Simulation summary

| Crystal | Case | Theory | Remark | Activation energy of diffusion [eV] |
|---|---|---|---|---|
| an extra F atom in amorphous Ta50C25N25 | in one cell, at the highest saddle of the easiest endless path, with nearby atoms Ta 2.10, Ta 2.19, Ta 2.24, C 2.36, Ta 2.40, Ta 2.57 Å away, without zero-point energy | RPBE on rescaled r2SCAN geometries | not checked against measurements; the glass itself settled at a site, which makes this unsure; a most stable site has a host atom moved to another place, and a lower one may have been missed; for H in metallic glasses such barriers are mostly above the measured ones; a learned potential made the glass | 2.46 |